PBE predicts that a neutral Ga vacancy defect (Vac_Ga) in CsGaS₂-mC16 (calculated in a cell of 32 atoms) has a mean outward displacement of first-shell atoms from the defect site of -0.121 Å and a greatest distance moved by any host atom of 0.889 Å.

PBEsol gives a neutral Ce-on-La antisite (Ce_La) in CeLaH₄ (R3̄m) (calculated in a cell of 24 atoms) a mean outward displacement of first-shell atoms from the defect site of -0.053 Å and a greatest distance moved by any host atom of 0.055 Å.

rVV10 predicts that a neutral Ge-on-S antisite (Ge_S) in ordered GeS₀.₂₅Se₀.₇₅ (Pm) (calculated in a cell of 32 atoms) has a mean outward displacement of first-shell atoms from the defect site of 0.163 Å and a greatest distance moved by any host atom of 0.269 Å.

PBEsol predicts that a neutral In-on-Al antisite (In_Al) in ordered In₀.₅Al₀.₅Sb (P4̄m2) (32-atom supercell at +1% (001) epitaxial strain) has a mean outward displacement of first-shell atoms from the defect site of 0.121 Å and a greatest distance moved by any host atom of 0.121 Å.

PBE+D3(BJ) gives a neutral W vacancy defect (Vac_W) in ordered W₀.₅Mo₀.₅S₀.₅Se₁.₅ (P3m1) (24-atom supercell at -2% (0001) epitaxial strain) a mean outward displacement of first-shell atoms from the defect site of -0.041 Å and a greatest distance moved by any host atom of 0.123 Å.

PBEsol gives a neutral Cl vacancy defect (Vac_Cl) (6-fold site) in Suzuki phase Na₆MnCl₈ (calculated in a cell of 30 atoms) a mean outward displacement of first-shell atoms from the defect site of 0.010 Å and a greatest distance moved by any host atom of 0.013 Å.

PBEsol gives a neutral Co-on-Hf antisite (Co_Hf) in HfCo₂ (Fd3̄m) (calculated in a cell of 24 atoms) a mean outward displacement of first-shell atoms from the defect site of -0.053 Å and a greatest distance moved by any host atom of 0.223 Å.

PBEsol gives a neutral Co vacancy in AgCoAl (I4mm) (27-atom cell) a mean outward displacement of first-shell atoms from the defect site of -0.101 Å and a greatest distance moved by any host atom of 0.128 Å.

r2SCAN+rVV10 predicts that a neutral Se vacancy defect (Vac_Se) in orthorhombic germanium selenide (calculated in a cell of 32 atoms) has a mean outward displacement of first-shell atoms from the defect site of -0.451 Å and a greatest distance moved by any host atom of 0.504 Å.

rVV10 predicts that a neutral S-on-W antisite (S_W) in ordered W₀.₅Mo₀.₅S₀.₅Te₁.₅ (P3m1) (calculated in a cell of 24 atoms) has a mean outward displacement of first-shell atoms from the defect site of 0.138 Å and a greatest distance moved by any host atom of 0.287 Å.

PBEsol predicts that a neutral In vacancy defect (Vac_In) in ordered In₀.₅GaAl₀.₅O₃ (R3) (calculated in a cell of 40 atoms) has a mean outward displacement of first-shell atoms from the defect site of 0.108 Å and a greatest distance moved by any host atom of 0.329 Å.

PBE gives a neutral In-on-Al antisite (In_Al) in InAlO₃ (R3c) (calculated in a cell of 40 atoms) a mean outward displacement of first-shell atoms from the defect site of 0.163 Å and a greatest distance moved by any host atom of 0.198 Å.